Computed values

gaseous GaH2(NH3), name: amminedihydridogallium
functional: B2GP-PLYP-D3(BJ)//ωB97X-D3(BJ)
remark: not checked against measurements
ionization energy without geometry relaxation: 6.55 eV
adiabatic ionization energy: 5.52 eV
adiabatic electron affinity (anion is a weakly bound complex of fragments): 0.62 eV
anion VDE (anion is a weakly bound complex of fragments): 1.69 eV